V_O with added N near the a-Al₂O₃/a-InGaZnO₄ interface, 1.4 Å from interface 2 on the amorphous Al₂O₃ side
functional: TASK
remark: one site in one model; shallow levels aren't counted; includes a wider rearrangement of the stack; a charge that is stable in HSE06 wasn't tried in r2SCAN
stable charge state at the VBM of amorphous InGaZnO₄: 3 e
most stable charge state when E_F lies at the CBM of a-InGaZnO₄: -1 e

gas-phase reaction e + Mo(CO)₅(N₂) → CO⁺ + Mo(CO)₄(N₂) + 2e
functional: B2GP-PLYP-D3(BJ)//ωB97X-D3(BJ)
remark: not checked against measurements
thermochemical threshold at 0 K: 15.74 eV

β-ZrF₄(100) surface, reaction Zr(py)* + pyridine(g) → Zr(py)2* (py = pyridine) at a top Zr atom (originally bonded to 6 F), periodic surface cell, 1.54 nm² in area
functional: HSE06-D3(BJ)//r2SCAN+rVV10
remark: not checked against measurements; a state may be metastable
ΔE of ligand uptake: -0.93 eV

ZrCo2Si2 [I4/mmm], (110) top surface, current in that plane and perpendicular to [1-10], single crystal with fully diffuse surfaces
functional: r2SCAN + a Boltzmann size-effect model
remark: not checked against measurements; its bulk resistivity comes from a calculation that missed its lab check
film resistivity ρ at t = 5 nm, T = 295 K: 14.0 micro-ohm cm
film resistivity ρ at t = 10 nm, T = 295 K: 10.9 micro-ohm cm
film resistivity ρ at t = 20 nm, T = 295 K: 9.20 micro-ohm cm

P21/c Hf₀.₅Zr₀.₅O₂ co-doped with 6.25% Y and 3.12% Ge on the cation sublattice, charge-compensated by vacancies on 1.56% of O sites, no applied stress, one SQS realization with cell contents Zr₁₅Hf₁₄Y₂GeO₆₃
functional: HSE06 hybrid DFT
direction-averaged clamped-strain static permittivity: 18.0
minimum principal static dielectric constant (clamped, constant strain): 15.5
middle principal static relative permittivity at fixed strain: 18.5
largest principal static dielectric constant at fixed strain: 20.0

Ru substituting for Si at the (110) twin boundary in MnP-type NiSi, one solute atom per 0.68 nm²
functional: DFT (PBEsol)
remark: not checked against measurements; a lower, rearranged form isn't counted; the fracture surfaces are metastable
Rice-Wang change in cleavage work per impurity atom (negative when embrittling), impurity left in place on cleavage: -0.64 eV

the gas-phase reaction MoO2(OMe)2 → MoO2(OMe) + OMe
functional: a collision-limit estimate on ωB97M(2)//PBE0-D3(BJ)
remark: not checked against measurements
log10 k_∞ (s⁻¹), upper bound, 200 °C: -25.3
log10 k_∞ (s⁻¹), upper bound, 300 °C: -17.5
log10 k_∞ (s⁻¹), upper bound, 400 °C: -12.0

the reaction Ir(acac)(CO)2(g) + 1/2 SiH4(g) → Ir(s) + 1/2 SiH3OC(CH3)(CHC(CH3)(O))(g) + 2 CHCOH(g) + 1/2 CO2(g), acac: acetylacetonate
functional: rev-vdW-DF2
remark: this method missed its lab check, putting depositions too far uphill
reaction energy from total electronic energies: 4.82 eV
ΔG_rxn (200 °C, each gas at 1 bar): 3.46 eV
ΔG_rxn (300 °C, each gas at 1 bar): 3.20 eV
ΔG_rxn (400 °C, each gas at 1 bar): 2.93 eV

amorphous Si3N4 with 4.3 NH2 and 4.3 NH per nm², etch step (*N)SiF3 + HF(g) + NH3(g) → *NH + NH3(g) + SiF4(g) (HF breaking the last Si-N back bond, with NH3 as the proton's relay; once the site has reacted with 2 HF; the site also has a dative bond to *NH2), at the Si that starts bonded to F at 1.61, F at 1.61, F at 1.63, N at 1.73 and N at 2.15 Å, whose 1.73 Å bond breaks, 1.16 nm² cell
functional: RPBE//r2SCAN+rVV10
remark: not checked against measurements; its edge-sharing tetrahedra may be unusually reactive; one patch of a glass that a learned potential made; one site of one small amorphous model; the surface is metastable, as it has a lower form
overall reaction energy (isolated reactants to isolated products): -1.10 eV

low-density a-InGaZnO₄ (ρ = 5.24 g/cm³), O atom (of a hydroxyl; neighbours Ga at 1.86 Å (which has 4 O), Ga at 1.93 Å (4 O); H at 0.997 Å; 1.0 Å from the defect) at interstitial H (charge +1; as a hydroxyl; nearest metals Ga at 2.4 Å, Ga at 2.5 Å, Zn at 2.9 Å, Zn at 3.1 Å and Ga at 3.2 Å)
functional: r2SCAN ΔSCF
remark: a learned potential made the glass; without the cell's charged background, about 0.2 eV higher per unit of positive charge
XPS chemical shift ΔE_b of the O 1s level relative to its mean in the defect-free film: 1.93 eV

4H-SiC, P_Si–V_C center, 4H polytype, charge 0, spin 1/2, on the quasi-cubic site of C and the quasi-cubic site of Si, about Cs symmetry, nucleus: C with 4 Si at 1.88 to 1.91 Å, 4.76 Å from the atom with the most spin, mean of 2 alike
functional: HSE06 hybrid DFT
carbon-13 contact hyperfine coupling: 34.6 MHz
¹³C anisotropic hyperfine parameter b (A∥ = a + 2b): 4.13 MHz
∫(ρ↑ − ρ↓) dV over the atom's Voronoi cell: 0.045 electrons
integrated s spin density inside the atomic PAW sphere: 0.005 electrons
p-orbital spin population in the atom's PAW sphere: 0.022 electrons

monoclinic HfO2 [P21/c], interstitial Cr
functional: DD-RSH-CAM
remark: a lower state may be missing; this method missed its lab check
highest stable charge q: 4 e
lowest thermodynamically stable charge state: -1 e

Al-doped polar orthorhombic HfO₂ (Pca2₁) with Al on 6.25% of cation sites and charge-compensating vacancies on 1.56% of O sites, ε = +2% (biaxial), (001) film, Hf₃₀Al₂O₆₃ SQS supercell, uniform P reversal, oxygen moving across the cation planes via a Pbcm structure
functional: r2SCAN+rVV10
average displacement of the anions with respect to the cations: 0.785 Å
effective charge of an anion over its travel: -2.07 e

reactant complex of the gas-phase reaction Hf(CH3O)3Cp + C6H5OH → Hf(OC6H5)(CH3O)2Cp + CH3OH, singlet; second reactant: a molecular model of a phenolic hydroxyl; surface modeled: an oxidised carbon mask, or a resist
functional: ωB97X-D3(BJ)
distance between the Hf and O atoms whose bond is broken in the reaction: 2.01 Å
Mayer bond order of the Hf–O bond broken in the reaction: 0.81
distance between the H and O atoms whose bond is broken in the reaction: 0.99 Å
Mayer bond order of the H–O bond broken in the reaction: 0.92
r(Hf–O) for the bond made in the reaction: 3.97 Å
Mayer bond order (MBO) of the Hf–O bond created during the reaction: 0.00

an O vacancy in a stack of amorphous SiO2 between TaN(001) electrodes with 4.0 more O per nm², 2.0 Å from the electrode's outer plane at interface 2, at a site bonded to 1 Si + 1 Ta, 8.0×10¹³ per cm²
functional: DFT (PBEsol)
remark: one site in one model
defect-to-electrode electron transfer (Bader charge analysis): 0.27

polar Pca2₁ phase of HfO₂ with 6.25 cat.% Ce, film orientation (111), biaxial strain +2%, one Hf₃₀Ce₂O₆₄ SQS, switching path: uniform, via tetragonal
functional: r2SCAN+rVV10
average displacement of the anions with respect to the cations: 0.516 Å
effective charge of an anion over its travel: -1.92 e

tetragonal NbAs [I4₁md], unsupported (001) film with a thickness of 1.18 nm, made, 8 atomic planes, different top and bottom terminations (top: Nb), ordered array of 8.3 O adatoms per nm² on the upper surface, at 300 K, current flow in the poorer-conducting in-plane ⟨100⟩ direction
functional: PBEsol on rescaled r2SCAN geometries
remark: not checked against measurements
G_ball/W: 5.02 G₀/nm
ballistic conductance per unit cross-sectional area: 0.333 ×10¹⁵ S/m²
ballistic conductance per unit area relative to bulk: 6.13
bulk-normalized conductivity (CRTA, same τ as bulk): 5.12
fraction of the adsorbate-free film's ballistic conductance along the same lattice direction: 0.814

gaseous SiHF⁻, doublet, anion of: fluorosilylene
functional: ωB97X-D3(BJ)
harm. freq. (mode 1/3, ascending): 662 cm⁻¹
harm. freq. (mode 2/3, ascending): 809 cm⁻¹
harm. freq. (mode 3/3, ascending): 1831 cm⁻¹

polar o-phase (Pca21) ZrO₂ (011) film with 8 layers of metal ions and vacuum on both sides, polarized along c, with F⁻ and H⁺ adsorbed on the positive and negative surfaces respectively, each at a coverage of 1 per 38 Å²
functional: HSE06 on r2SCAN+rVV10 geometries
remark: not checked against measurements
surface energy (mean of both faces, relative to the crystal and free HF at 0 K): 0.92 J/m2
energy with respect to the bulk monoclinic (P21/c) phase and isolated HF at 0 K: 333.6 meV per cation
ΔE_bulk of the parent phase relative to the m-phase (P21/c): 62.7 meV per cation

wurtzite GaN with compensating vacancies on 2.08% of the cation sites and compensating vacancies on 2.08% of the N sites, stress-free, Ga47N47 cell, single domain
functional: DFT-LDA
remark: the gap is narrow, which makes responses unsure
C11: 332 GPa
C12: 126 GPa
C13: 92 GPa
C33: 367 GPa
C44: 86 GPa

the gas-phase dissociative ionization e⁻ + MoCp2(OH) → MoCp(OH) + Cp⁺ + 2 e⁻
functional: ωB97M-V//ωB97X-D3(BJ)
remark: not checked against measurements
thermochemical threshold at 0 K: 11.54 eV

a-SiO₂ with OH coverage of 4.1 nm⁻², C atom (in a molecule with no bond to the surface; bonded to 3 H and C; C-C 1.50 Å; one of 2 alike) of intact adsorbed (2,4-dimethylpentadienyl)(ethylcyclopentadienyl)ruthenium, 0.69 nm⁻² coverage
functional: r2SCAN ΔSCF on r2SCAN+rVV10 geometries
remark: not checked against measurements; one small patch, and a learned potential made the glass; the surface is metastable, as it has a lower form
core-level C 1s binding-energy shift (relative to C bonded to 3 H and C in gaseous Ru(EtCp)(dmpd), 1.51 Å from its heavy neighbour): 0.07 eV
initial-state part of the C 1s shift (relative to C bonded to 3 H and C in gaseous Ru(EtCp)(dmpd), 1.51 Å from its heavy neighbour): 0.56 eV
final-state (screening) part of the C 1s shift (relative to C bonded to 3 H and C in gaseous Ru(EtCp)(dmpd), 1.51 Å from its heavy neighbour): -0.49 eV

fluorinated wurtzite-phase ZnO(0001) precovered with 5.6 F atoms/nm² in bridging positions, where 0.9 O atoms/nm² have each been exchanged for 2 more F atoms, periodic surface cell, 1.08 nm² in area
functional: r2SCAN+rVV10
remark: a rebuilt layer, which a real surface needn't reach; from a provisional projection; the polar slab has an unscreened field
mean ICOHP before surface modification of the Zn–F and Zn–O backbonds that stay unbroken (surface Zn that binds 1 of the added F atoms): -1.73 eV
average ICOHP of intact back bonds to F and O after modification, for surface Zn bonded to 1 added F: -1.71 eV

interstitial O in a non-crystalline In-Ga-Zn mixed oxide (In:Ga:Zn = 2:3:1 by moles of metal), at a site where it rests at charge 0 as a peroxide ion, with O bonded to Ga at 1.91 Å, In at 2.13 Å, and O bonded to Zn at 2.05 Å, In at 2.25 Å, In at 2.62 Å
functional: DD-PBE0
remark: a learned potential made the glass; not checked against measurements, and a related check on crystals missed; a single hole may be bound too weakly; one site in one model
effective correlation energy U_eff: -0.67 eV

cubic C [Fd3̄m], Mgᵢ, neutral, defect concentration 1 × 10²⁰ cm⁻³
functional: PBEsol (partly with r2SCAN force constants) + T-matrix and Boltzmann transport
remark: the same calculation in r2SCAN missed its lab check; from a small supercell, whose images affect the defect strongly
drop in κ_lat at T = 300 K: 80 %
1/κ_defective − 1/κ_pristine at 300 K: 1.7 m K/kW

hexagonal Ru [P6₃/mmc], H_i–H_i defect pair, 96-site supercell, H–H distance 2.25 Å, 3 shared host neighbors, each H coordinated by 6 Ru
functional: r2SCAN meta-GGA
change in relaxation volume upon pair formation: 0.0 Å3
largest displacement among the host lattice atoms: 0.06 Å
q_Bader(H): -0.20 e
nearest H–Ru separation: 1.91 Å

B_Si in NiSi₂(111) (Si termination, depth 4.6 Å)
functional: BEEF-vdW on rescaled rev-vdW-DF2 geometries
remark: the same calculation in rev-vdW-DF2 missed its lab check on pure metals
substitution energy E_sub with BH₃ gas minus 3/2 H₂ as the B reservoir and solid Si as the Si reservoir: 0.64 eV

gas-phase oxidative addition of NH₃ to Pt(CH₃)₂ to form PtH(CH₃)₂(NH₂)
functional: PW6B95-D3(BJ)//ωB97X-D3(BJ)
remark: the same calculation in ωB97M-V missed its lab check on transition metals' reaction enthalpies; a species has a lower, rearranged form
H(products) − H(reactants) at 298 K: 27.3 kJ/mol

Mo deposition reaction MoOCl₄(g) + 4/3 NH₃(g) → Mo(s) + 2/3 N₂(g) + 1/2 O₂(g) + 4 HCl(g)
functional: ωB97M(2) with measured sublimation enthalpies
remark: the same calculation in ωB97M-V missed its lab check
Δ_rH(298 K): 2.73 eV

single H2O inserted into amorphous In-Ga-Zn oxide (5:1:3 cation ratio) as an intact molecule or an OH pair, at a site beside a void where it rests at charge 0 as two hydroxyls, with O bonded to In at 2.09 Å, In at 2.21 Å, and O bonded to Zn at 2.06 Å, In at 2.16 Å, In at 2.45 Å
functional: HSE06 hybrid DFT
remark: a learned potential made the glass; not checked against measurements, and a related check on crystals missed; one site in one model; includes a lasting rearrangement of the glass
energy of the dissociated state (two OH groups) relative to the molecular state: -1.12 eV

Si(100)-(2×1) with Br-saturated dimers (1 Br on each dimer Si), one impact of a neutral 25 eV Ar atom, incident along the normal, aimed at a point 0.1 Å from the highest atom, which is Br, on a line that passes 0.10 Å from Br 2.1 Å above the top and 0.70 Å from Si at the top, slab at 0 K, depths below the host's highest atom, negative above it
functional: r2SCAN molecular dynamics
remark: one trajectory, not a mean
change in potential energy ΔU at t = 48.8 fs: 3.56 eV
change in potential energy ΔU at t = 89.7 fs: 9.10 eV
change in potential energy ΔU at t = 467.7 fs: 8.99 eV

Al adatom on a free-standing GaSe monolayer containing a single top-layer Se vacancy
functional: HSE06+rVV10 on r2SCAN+rVV10 geometries
remark: the same calculation in r2SCAN+rVV10 missed its lab check; may not be converged
energy at the penetration transition state, referenced to the free atom: -0.36 eV
ΔE_TS for passing through the sheet (ref. adatom on pristine sheet): 0.49 eV